Simulation summary

Formula & Space group & Case & Functional & Result \\
\hline
KIr4O8 & I4/m & (110) surface & DFT (PBEsol) & E_vac − EF 3.99 eV \\
VH & Cccm & (110) surface, another cut & r2SCAN meta-GGA & surface energy σ 2.33 J m⁻² \\
hexagonal NiRaO3 & P63/mmc, no. 194 & - & HSE06 hybrid DFT & theoretical smallest direct band-gap energy Eg,dir 3.36 eV; density 7.94 g/cc; E_hull (compound itself excluded from the hull) -22 meV atom⁻¹ \\
tetragonal Ga2AuIr8Ta9Si7 & I-4m2, no. 119 & - & HSE06 hybrid DFT & theoretical band gap 1.43 eV \\
Mg6NiO8 & Fm-3m & - & HSE06 hybrid DFT & magnetic moment per atom 0.00 Bohr magnetons per atom \\
Co11Si28 & R-3m & - & r2SCAN meta-GGA & incompressibility 167 GPa \\
cubic Be2Cu3B6O14 & P-43m, no. 215 & - & r2SCAN+U & mean atomic volume 7.9 Å3/atom \\
hexagonal Mo3Mg2O8 & P63mc, no. 186 & temperature: 300 & Boltzmann equation in PET-MAD, on a structure that the potential relaxed and DFT didn't & relative coherence contribution to the lattice thermal conductivity at 300 K (BTE, machine-learned potential) 2.12 %; MLIP-BTE ratio of four-phonon to total scattering for heat-conducting modes at T = 300 K 2.8 %; phonon MFP at 50% of cumulative κL at 300 K from the Boltzmann transport equation with an MLIP 72.3 nm; κL along a at 300 K (MLIP, BTE) 19.61 W/m-K; lattice thermal conductivity κb at 300 K from BTE calculations with an ML potential 19.61 W/m-K; lattice thermal conductivity along the c axis at 300 K (BTE, MLIP) 9.42 W/m-K \\